DFT results

Crystal	Space group	Functional	Interband ε2 (3 eV)	Interband ε2 (5 eV)
tetragonal Ni5GeSe2	No. 139	r2SCAN+rVV10	5.9	6.2
trigonal V6C2N	No. 162	DFT-r2SCAN	20	8.1